crystal & space group & case & functional & result \\
\hline
W$_{2}$VNb & #216 & neutral niobium on the tungsten site (Nb$_{\mathrm{W}}$) (next to 4 V and 4 W), periodic cell with 32 atoms & r2SCAN meta-GGA & N(E) within ~0.4 eV of E$_{F}$ 0.892 states/eV per atom \\
ScV2AlO6 & R3 & neutral V vacancy (site 2 of 2), 40-atom cell & r2SCAN meta-GGA & N(E) within ~0.4 eV of E$_{F}$ 0.222 states/eV per atom; spin polarization around the Fermi energy 99.95 %; total magnetic moment per cell 11 Bohr magnetons; max. atomic spin moment m$_{s}$ 1.632 Bohr magnetons \\